Simulation summary

CoFeRhO<sub>4</sub> in P4<sub>1</sub>22, no. 91
functional: r²SCAN+U shifted to the HSE06 gap
calculated onset energy in excess of the band gap E<sub>g</sub>: 0.13 eV
direct absorption edge (α = 10 μm⁻¹): 3.12 eV
direct-transition absorption coefficient α(589 nm): 0.00 per μm
ideal solar cell efficiency for a 0.5 μm thick absorber with direct absorption only: 8.8 %

Ca<sub>2</sub>MgCu<sub>3</sub>As<sub>4</sub> in P-4m2, no. 115
functional: r2SCAN
CIE 1976 lightness: 68
CIELAB a*: -6
CIELAB b*: -4
C* (CIELAB color): 7